DD-PBE0 on HSE06 geometries predicts that the Va(Ga)–Sn(Ga) center in GaN (gallium mononitride) (charge +1, spin 3/2, about Cs symmetry, nucleus: Ga with 4 N at 1.93 to 1.95 Å, 1.93 Å from the atom with the most spin, mean of 2 alike, the higher in isotropic coupling's size of 2 such) (remark: the ground state is unsure) has a ⁶⁹Ga quadrupole coupling constant of 9.34 MHz and a ∫(ρ↑ − ρ↓) dV over the atom's Voronoi cell of -0.004 electrons. DD-PBE0 on HSE06 geometries predicts that the Li(Ga)–Cl(O) center in β-gallium sesquioxide in C2/m, #12 (charge 0, spin 1/2, on the Ga site with 4 O at a mean 1.84 Å and the O site with 3 Ga at a mean 1.91 Å, about C1 symmetry, nucleus: Ga with 4 O at 1.83 to 1.86 Å, 3.22 Å from the atom with the most spin) (remark: the sign means little, as η is near 1) has a ⁶⁹Ga quadrupole coupling constant of 16.2 MHz.